We ran PBEsol on Sn-alloyed polar Pca2₁ HfO$_2$ with Sn on 12.5% of cation sites (fully relaxed, one Hf$_{28}$Sn$_4$O$_{64}$ SQS, uniform shift-across (SA) switching path through Pbcm, O passing through the cation planes) (remark: the same calculation in r2SCAN+rVV10 missed its lab check; real films switch at far lower fields) and found that its intrinsic coercive field from the path's steepest slope (forward) is 16.9 MV/cm and its intrinsic coercive field from the path's steepest slope (backward) is 16.9 MV/cm.
When polar o-ZrO$_2$ with 6.25% of the cations replaced by Ga and 1.56% of the O sites left vacant as compensation (stress-free boundary conditions, one quasirandom Zr$_{30}$Ga$_2$O$_{63}$ simulation cell, whole-cell polarization switching that swaps polar and spacer layers) is calculated with r²SCAN (remark: the same calculation in r2SCAN+rVV10 missed its lab check; real films switch at far lower fields), the intrinsic coercive field from the path's steepest slope (forward) is 5.3 MV/cm and the intrinsic coercive field from the path's steepest slope (backward) is 2.5 MV/cm.
We ran r²SCAN on polar o-Hf$_{0.5}$Zr$_{0.5}$O$_2$ with 6.25% of the cations replaced by Mn and 3.12% of the O sites left vacant as compensation (σ = 0, Hf$_{15}$Zr$_{15}$Mn$_2$O$_{62}$ SQS (one configuration), homogeneous P reversal through P4_2/nmc) (remark: the same calculation in r2SCAN+rVV10 missed its lab check; real films switch at far lower fields) and found that its intrinsic coercive field from the path's steepest slope (forward) is 10.2 MV/cm and its intrinsic coercive field from the path's steepest slope (backward) is 6.1 MV/cm.
We ran PBEsol on polar o-HfO$_2$ with 12.5% of the cations replaced by Yb and 3.12% of the O sites left vacant as compensation (stress-free boundary conditions, one quasirandom Hf$_{28}$Yb$_4$O$_{62}$ simulation cell, whole-cell polarization switching that swaps polar and spacer layers) (remark: the same calculation in r2SCAN+rVV10 missed its lab check; real films switch at far lower fields) and found that its intrinsic coercive field from the path's steepest slope (forward) is 9.0 MV/cm and its intrinsic coercive field from the path's steepest slope (backward) is 4.2 MV/cm.
We ran PBEsol on polar o-HfO$_2$ with 3.12% of the cations replaced by Ba and 1.56% of the O sites left vacant as compensation ((001) thin film, in-plane biaxial strain -3%, one Hf$_{31}$BaO$_{63}$ quasirandom supercell, homogeneous ferroelectric switching along the Pbcm path in which O²⁻ penetrates the cation planes) (remark: the same calculation in r2SCAN+rVV10 missed its lab check; real films switch at far lower fields) and found that its intrinsic coercive field from the path's steepest slope (forward) is 21.9 MV/cm and its intrinsic coercive field from the path's steepest slope (backward) is 18.9 MV/cm.
When polar o-ZrO$_2$ with 3.12% of the cations replaced by Mg and 1.56% of the O sites left vacant as compensation (uniform switching through the tetragonal structure, (001) film, ε$_{biax}$ = 0%, one quasirandom Zr$_{31}$MgO$_{63}$ cell) is calculated with r2SCAN+rVV10 (remark: this method missed its lab check; real films switch at far lower fields), the intrinsic coercive field from the path's steepest slope (forward) is 8.7 MV/cm and the intrinsic coercive field from the path's steepest slope (backward) is 7.0 MV/cm.
When wurtzite ZnO ((0001) film at 0% biaxial strain, uniform polarization reversal through the layered hexagonal structure) is calculated with r2SCAN+rVV10 (remark: this method missed its lab check; real films switch at far lower fields), the intrinsic coercive field from the path's steepest slope (forward) is 28.6 MV/cm and the intrinsic coercive field from the path's steepest slope (backward) is 28.5 MV/cm.
We ran PBEsol on wurtzite Al0.67Sc0.33N with Gd on 4.17% of the cation sites (stress-free, one quasi-random Al30Sc16Gd2N48 cell, uniform polarization reversal through the layered hexagonal structure) (remark: the same calculation in r2SCAN+rVV10 missed its lab check; real films switch at far lower fields) and found that its intrinsic coercive field from the path's steepest slope (forward) is 9.3 MV/cm and its intrinsic coercive field from the path's steepest slope (backward) is 10.0 MV/cm.
When calcium- and hafnium-codoped wurtzite Al$_{0.67}$Sc$_{0.33}$N, with 2.08% and 2.08% of cation sites occupied, respectively (fully relaxed, one Al$_{30}$Sc$_{16}$HfCaN$_{48}$ SQS, uniform switching through the layered hexagonal (P6_3/mmc) structure) is calculated with r²SCAN (remark: the same calculation in r2SCAN+rVV10 missed its lab check; real films switch at far lower fields), the intrinsic coercive field from the path's steepest slope (forward) is 12.7 MV/cm and the intrinsic coercive field from the path's steepest slope (backward) is 12.2 MV/cm.
We ran r2SCAN+rVV10 on polar o-Hf$_{0.5}$Zr$_{0.5}$O$_2$ with 6.25% of the cations replaced by Gd and 1.56% of the O sites left vacant as compensation (uniform switching through the tetragonal structure, (001) film, ε$_{biax}$ = +1%, one quasirandom Hf$_{15}$Zr$_{15}$Gd$_2$O$_{63}$ cell) (remark: this method missed its lab check; the tetragonal structure is no minimum here, so the path may pass by others; real films switch at far lower fields) and found that its intrinsic coercive field from the path's steepest slope (forward) is 10.5 MV/cm and its intrinsic coercive field from the path's steepest slope (backward) is 8.2 MV/cm.
When wurtzite-phase Al$_{0.67}$Sc$_{0.33}$N in which phosphorus occupies 8.33% of the anion positions (fully relaxed, one Al$_{32}$Sc$_{16}$P$_4$N$_{44}$ SQS, uniform switching through the layered hexagonal (P6_3/mmc) structure) is calculated with r2SCAN+rVV10 (remark: this method missed its lab check; real films switch at far lower fields), the intrinsic coercive field from the path's steepest slope (forward) is 22.7 MV/cm and the intrinsic coercive field from the path's steepest slope (backward) is 22.3 MV/cm.
When Ce-alloyed polar Pca2₁ Hf$_{0.5}$Zr$_{0.5}$O$_2$ with Ce on 6.25% of cation sites ((001) thin film, in-plane biaxial strain -2%, one Hf$_{15}$Zr$_{15}$Ce$_2$O$_{64}$ quasirandom supercell, homogeneous ferroelectric switching along the Pbcm path in which O²⁻ penetrates the cation planes) is calculated with LDA (remark: the same calculation in r2SCAN+rVV10 missed its lab check; real films switch at far lower fields), the intrinsic coercive field from the path's steepest slope (forward) is 19.4 MV/cm and the intrinsic coercive field from the path's steepest slope (backward) is 19.4 MV/cm.
When the polar Pca2₁ phase of Hf$_{0.5}$Zr$_{0.5}$O$_2$ with 3.12 cat.% Lu and 3.12 cat.% Ta (fully relaxed, one Hf$_{15}$Zr$_{15}$LuTaO$_{64}$ SQS, uniform shift-across (SA) switching path through Pbcm, O passing through the cation planes) is calculated with PBEsol (remark: the same calculation in r2SCAN+rVV10 missed its lab check; real films switch at far lower fields), the intrinsic coercive field from the path's steepest slope (forward) is 16.8 MV/cm and the intrinsic coercive field from the path's steepest slope (backward) is 17.1 MV/cm.
We ran PBEsol on polar orthorhombic (Pca21) ZrO2 with uncompensated vacancies on 3.12% of the O sites (stress-free, Zr32O62 cell, uniform polarization reversal with oxygen crossing the cation planes, through Pbcm) (remark: the same calculation in r2SCAN+rVV10 missed its lab check; real films switch at far lower fields) and found that its intrinsic coercive field from the path's steepest slope (forward) is 13.0 MV/cm and its intrinsic coercive field from the path's steepest slope (backward) is 12.8 MV/cm.
We ran LDA on polar o-Hf$_{0.5}$Zr$_{0.5}$O$_2$ with 3.12% of the cations replaced by Mg and 1.56% of the O sites left vacant as compensation (uniform switching through the tetragonal structure, (111) film, ε$_{biax}$ = -2%, one quasirandom Zr$_{16}$Hf$_{15}$MgO$_{63}$ cell) (remark: the same calculation in r2SCAN+rVV10 missed its lab check; the tetragonal structure is distorted; real films switch at far lower fields) and found that its intrinsic coercive field from the path's steepest slope (forward) is 11.6 MV/cm and its intrinsic coercive field from the path's steepest slope (backward) is 8.6 MV/cm.
We ran LDA on polar orthorhombic (Pca21) HfO$_2$ (+1% biaxially strained (101) film, homogeneous polarization reversal, O ions traversing the metal planes, Pbcm path) (remark: the same calculation in r2SCAN+rVV10 missed its lab check; real films switch at far lower fields) and found that its intrinsic coercive field from the path's steepest slope (forward) is 19.6 MV/cm and its intrinsic coercive field from the path's steepest slope (backward) is 19.6 MV/cm.
When wurtzite-structure Al$_{0.75}$Sc$_{0.25}$N with 6.25% anion-site occupancy by oxygen and 2.08% charge-compensating metal-site vacancies (fully relaxed, one Al$_{35}$Sc$_{12}$N$_{45}$O$_3$ SQS, uniform switching through the layered hexagonal (P6_3/mmc) structure) is calculated with r2SCAN+rVV10 (remark: this method missed its lab check; real films switch at far lower fields), the intrinsic coercive field from the path's steepest slope (forward) is 19.3 MV/cm and the intrinsic coercive field from the path's steepest slope (backward) is 17.1 MV/cm.
We ran r²SCAN on polar o-HfO$_2$ with 3.12% of the cations replaced by Mg and 1.56% of the O sites left vacant as compensation (uniform switching through the tetragonal structure, (001) film, ε$_{biax}$ = -1%, one quasirandom Hf$_{31}$MgO$_{63}$ cell) (remark: the same calculation in r2SCAN+rVV10 missed its lab check; real films switch at far lower fields) and found that its intrinsic coercive field from the path's steepest slope (forward) is 16.6 MV/cm and its intrinsic coercive field from the path's steepest slope (backward) is 14.2 MV/cm.
We ran PBEsol on wurtzite Al$_{0.83}$Sc$_{0.17}$N with 8.33% Gd on the cation sublattice (fully relaxed, one Al$_{36}$Sc$_8$Gd$_4$N$_{48}$ SQS, uniform switching through the layered hexagonal (P6_3/mmc) structure) (remark: the same calculation in r2SCAN+rVV10 missed its lab check; real films switch at far lower fields) and found that its intrinsic coercive field from the path's steepest slope (forward) is 17.0 MV/cm and its intrinsic coercive field from the path's steepest slope (backward) is 17.1 MV/cm.
We ran r²SCAN on polar o-Hf$_{0.5}$Zr$_{0.5}$O$_2$ with 6.25% of the cations replaced by Al and 1.56% of the O sites left vacant as compensation (fully relaxed, one Hf$_{15}$Zr$_{15}$Al$_2$O$_{63}$ SQS, uniform shift-across (SA) switching path through Pbcm, O passing through the cation planes) (remark: the same calculation in r2SCAN+rVV10 missed its lab check; real films switch at far lower fields) and found that its intrinsic coercive field from the path's steepest slope (forward) is 18.4 MV/cm and its intrinsic coercive field from the path's steepest slope (backward) is 15.4 MV/cm.
When charge-compensated Ga/Sc co-doped polar orthorhombic Hf$_{0.5}$Zr$_{0.5}$O$_2$ (Pca2_1) with Ga on 6.25% and Sc on 6.25% of cation sites and vacancies on 3.12% of O sites (stress-free boundary conditions, one quasirandom Hf$_{14}$Zr$_{14}$Ga$_2$Sc$_2$O$_{62}$ simulation cell, whole-cell polarization switching that swaps polar and spacer layers) is calculated with r2SCAN+rVV10 (remark: this method missed its lab check; a more distorted form of the stress-free polar phase is lower; real films switch at far lower fields), the intrinsic coercive field from the path's steepest slope (forward) is 11.1 MV/cm and the intrinsic coercive field from the path's steepest slope (backward) is 5.5 MV/cm.
When the wurtzite polymorph of GaN ((0001) layer under equibiaxial strain of +2%, domain-wall-free polarity inversion through the h-BN-like layered structure) is calculated with LDA (remark: the same calculation in r2SCAN+rVV10 missed its lab check; real films switch at far lower fields), the intrinsic coercive field from the path's steepest slope (forward) is 39.5 MV/cm and the intrinsic coercive field from the path's steepest slope (backward) is 39.5 MV/cm.
We ran LDA on wurtzite AlN ((0001) film at -2% biaxial strain, uniform polarization reversal through the layered hexagonal structure) (remark: the same calculation in r2SCAN+rVV10 missed its lab check; real films switch at far lower fields) and found that its intrinsic coercive field from the path's steepest slope (forward) is 48.0 MV/cm and its intrinsic coercive field from the path's steepest slope (backward) is 48.1 MV/cm.
We ran r²SCAN on ferroelectric Pca21-phase HfO$_2$ with uncompensated V_O (1.56% of O sites) ((111) film at 0% biaxial strain, Hf32O63 cell, uniform polarization reversal through the tetragonal structure) (remark: the same calculation in r2SCAN+rVV10 missed its lab check; real films switch at far lower fields) and found that its intrinsic coercive field from the path's steepest slope (forward) is 19.1 MV/cm and its intrinsic coercive field from the path's steepest slope (backward) is 19.2 MV/cm.
We ran PBEsol on polar orthorhombic (Pca21) ZrO2 with Sc on 6.25% of the cation sites and compensating vacancies on 1.56% of the O sites ((111) film at +3% biaxial strain, one quasi-random Zr30Sc2O63 cell, uniform polarization reversal with oxygen crossing the cation planes, through Pbcm) (remark: the same calculation in r2SCAN+rVV10 missed its lab check; the polar phase is strongly distorted; real films switch at far lower fields) and found that its intrinsic coercive field from the path's steepest slope (forward) is 16.0 MV/cm and its intrinsic coercive field from the path's steepest slope (backward) is 16.4 MV/cm.
When the polar Pca2₁ phase of ZrO$_2$ with 6.25 cat.% Gd and 6.25 cat.% Ta (stress-free boundary conditions, one quasirandom Zr$_{28}$Gd$_2$Ta$_2$O$_{64}$ simulation cell, whole-cell polarization switching that swaps polar and spacer layers) is calculated with r²SCAN (remark: the same calculation in r2SCAN+rVV10 missed its lab check; real films switch at far lower fields), the intrinsic coercive field from the path's steepest slope (forward) is 8.3 MV/cm and the intrinsic coercive field from the path's steepest slope (backward) is 9.4 MV/cm.
When polar orthorhombic (Pca21) ZrO$_2$ (-3% biaxially strained (111) film, homogeneous polarization reversal, O ions traversing the metal planes, Pbcm path) is calculated with r2SCAN+rVV10 (remark: this method missed its lab check; real films switch at far lower fields), the intrinsic coercive field from the path's steepest slope (forward) is 11.5 MV/cm and the intrinsic coercive field from the path's steepest slope (backward) is 11.5 MV/cm.
We ran LDA on wurtzite Al$_{0.75}$Sc$_{0.25}$N with 2.08% Gd on the cation sublattice (fully relaxed, one Al$_{35}$Sc$_{12}$GdN$_{48}$ SQS, uniform switching through the layered hexagonal (P6_3/mmc) structure) (remark: the same calculation in r2SCAN+rVV10 missed its lab check; real films switch at far lower fields) and found that its intrinsic coercive field from the path's steepest slope (forward) is 13.6 MV/cm and its intrinsic coercive field from the path's steepest slope (backward) is 12.9 MV/cm.
When Pca2_1 Hf$_{0.5}$Zr$_{0.5}$O$_2$:Al with 6.25% Al on the cation sublattice and 1.56% compensating plus 1.56% uncompensated V_O on the O sublattice (σ = 0, Hf$_{15}$Zr$_{15}$Al$_2$O$_{62}$ SQS (one configuration), homogeneous P reversal through P4_2/nmc) is calculated with r²SCAN (remark: the same calculation in r2SCAN+rVV10 missed its lab check; the tetragonal structure is distorted; real films switch at far lower fields), the intrinsic coercive field from the path's steepest slope (forward) is 12.2 MV/cm and the intrinsic coercive field from the path's steepest slope (backward) is 5.3 MV/cm.
When polar orthorhombic (Pca21) Hf0.5Zr0.5O2 with Y on 6.25% of the cation sites and Ta on 6.25% of the cation sites (stress-free, one quasi-random Hf14Zr14Y2Ta2O64 cell, uniform polarization reversal with the polar and spacer layers swapping roles) is calculated with r²SCAN (remark: the same calculation in r2SCAN+rVV10 missed its lab check; another path to the same state is lower; real films switch at far lower fields), the intrinsic coercive field from the path's steepest slope (forward) is 11.2 MV/cm and the intrinsic coercive field from the path's steepest slope (backward) is 11.7 MV/cm.
We ran PBEsol on polar o-ZrO$_2$ with 6.25% of the cations replaced by Sb and 1.56% of the O sites left vacant as compensation (fully relaxed, one Zr$_{30}$Sb$_2$O$_{63}$ SQS, uniform shift-across (SA) switching path through Pbcm, O passing through the cation planes) (remark: the same calculation in r2SCAN+rVV10 missed its lab check; real films switch at far lower fields) and found that its intrinsic coercive field from the path's steepest slope (forward) is 13.6 MV/cm and its intrinsic coercive field from the path's steepest slope (backward) is 14.7 MV/cm.
When hafnium-doped wurtzite AlN (6.25% of the cation sites) with 2.08% compensating cation vacancies (fully relaxed, one Al$_{44}$Hf$_3$N$_{48}$ SQS, uniform switching through the layered hexagonal (P6_3/mmc) structure) is calculated with LDA (remark: the same calculation in r2SCAN+rVV10 missed its lab check; real films switch at far lower fields), the intrinsic coercive field from the path's steepest slope (forward) is 20.2 MV/cm and the intrinsic coercive field from the path's steepest slope (backward) is 20.1 MV/cm.